DFT results

According to r2SCAN, an O atom (bonded to 2 In and 1 Ga; to 2 In and 2 Ga without the defect; 3.84 Å from the defect) at interstitial H (charge -1; as a hydroxyl; nearest metals Ga at 2.4 Å, Ga at 2.4 Å, Zn at 2.5 Å, In at 3.1 Å and In at 3.2 Å) in amorphous InGaZnO4 quenched at 3 K/ps (remark: such values missed their lab check; a learned potential made the glass; metals trap two of the electrons, and in HSE06 such forms are almost never as stable as charge +1; includes a lasting rearrangement of the glass) has a quadrupole coupling C_Q of ¹⁷O of -4.45 MHz and a field-gradient asymmetry η of 0.77.
At the r2SCAN level, the point defect B_{i} in alpha-quartz SiO2 [P3_221, No. 154] (charge +1, C1 symmetry, local vibrational mode: the 2nd highest of 3) (remark: the structure may be metastable in r2SCAN) shows a share of the mode's kinetic energy (on an O 1.31 Å from the defect's B) of 0.34, a share of the mode's kinetic energy (on an O 1.30 Å from the defect's B) of 0.26, a share of the mode's kinetic energy (on the defect's B) of 0.25 and an angle of the motion from the c axis (for the defect's B) of 66 degrees.